Computed values

Boltzmann equation in r2SCAN predicts that KNa₈V₃O₃S₉ (Cc, #9) (temperature: 300) has a mean width of the phonons, as a share of their frequency, at 300 K by the Boltzmann equation in r2SCAN of 8.10 %.
Boltzmann equation in r2SCAN+rVV10 gives PtI₂ (Cmce, #64) (temperature: 300) a mean width of the phonons, as a share of their frequency, at 300 K by the Boltzmann equation in r2SCAN of 2.01 % and a share of the lattice thermal conductivity that is tunnelling between modes at 300 K by the Boltzmann equation in r2SCAN of 8.78 %.